{"compound": "a single Rh adatom at an A step (with a square microfacet), with Sb in every second site of its edge, of Rh(111)", "method": "RPBE", "remark": "the same calculation in r2SCAN+rVV10 missed its lab check on barriers; the adatom is metastable, as it's lower once it enters or rearranges the surface; relaxed in another spin state, of nearly the same energy; the added element's arrangement is assumed", "migration barrier on the upper terrace, by hopping [eV]": 0.138, "ESB for a descending hop (descent transition state relative to terrace transition state) [eV]": 0.672, "step-edge (Ehrlich–Schwoebel) barrier for interlayer exchange, descent saddle minus terrace saddle [eV]": -0.082}
{"compound": "single Co adatom at a densely packed step edge of Ag(100)", "method": "RPBE", "remark": "the same calculation in r2SCAN+rVV10 missed its lab check on barriers", "migration barrier on the upper terrace, by hopping [eV]": 0.564, "diffusion barrier for hopping along the lower step edge [eV]": 0.368, "activation energy for hopping down over the step edge, starting at the upper edge [eV]": 0.685, "ESB for a descending hop (descent transition state relative to terrace transition state) [eV]": 0.157, "exchange barrier for interlayer transport down the step, measured from the upper-edge site [eV]": 0.206, "step-edge (Ehrlich–Schwoebel) barrier for interlayer exchange, descent saddle minus terrace saddle [eV]": -0.323}